compound; space group; theory; result
In6IrO12; R-3, rhombohedral; r²SCAN; "rms vibrational amplitude of indium along a single axis at T = 298 K 0.072 angstrom; rms vibrational amplitude of iridium along a single axis at T = 298 K 0.055 angstrom; rms vibrational amplitude of oxygen along a single axis at T = 298 K 0.085 angstrom"
K2Cu2GeS4; P2/c; r²SCAN; "square root of the a-axis mean-square displacement of Ge at 298 K 0.100 angstrom; r.m.s. amplitude of vibration of germanium parallel to the b axis at 298 K 0.104 angstrom; rms vibrational amplitude of germanium in the c direction at 298 K 0.101 angstrom; square root of the a-axis mean-square displacement of S at 298 K 0.115 angstrom; r.m.s. amplitude of vibration of sulfur parallel to the b axis at 298 K 0.114 angstrom; rms vibrational amplitude of sulfur in the c direction at 298 K 0.117 angstrom"
PbFCl-type calcium chlorofluoride; -; r²SCAN; "upper limit of the phonon spectrum 440 cm⁻¹; highest zone-centre LO frequency 440 cm⁻¹; average phonon frequency 212 cm⁻¹; Debye temperature from the mean phonon frequency 406 K; widest gap in the phonon density of states 0 cm⁻¹; ZPE 39.4 meV/atom"
KBi2CuS4; Cmc21, orthorhombic; r²SCAN; "phonon free energy Fph(50 K) 25 meV/atom; phonon free energy Fph(100 K) 19 meV/atom; phonon free energy Fph(200 K) -6 meV/atom; phonon free energy Fph(298 K) -42 meV/atom; phonon free energy Fph(600 K) -196 meV/atom; phonon free energy Fph(1000 K) -459 meV/atom"